[HSE06@PBE] CdSSe4 (space group Pmn2_1): theoretical band gap = 1.33 eV
[DFT (LDA)] Cr3MnSi4 (space group R3), -1.6% biaxial strain parallel to (0001) (remark: doubtful): largest spin moment on one atom = 0.135 μB